Calculated properties

| Crystal | Space group | Case | Method | Result |
|---|---|---|---|---|
| CrVP₄ | Cm | - | r2SCAN | DOS(EF) 0.15 per eV per atom |
| AlZn₃Sc₂ | Fmmm | - | r2SCAN | smallest zinc–zinc separation d_min 2.49 Å; shortest Zn–Al bond length 2.52 Å; shortest Sc–Zn bond length 2.95 Å; shortest Sc–Al bond length 2.98 Å |
| Mo₂O₁₃P₃ | C2/c | - | HSE06 | largest absolute integrated magnetization in any Mo atomic sphere 0.23 μ_B |
| ordered Hf₁.₅Zr₀.₅CSb | P3m1 | 121Sb Mössbauer spectrum | r2SCAN | mean isomer shift δ with respect to InSb 0.49 mm/s |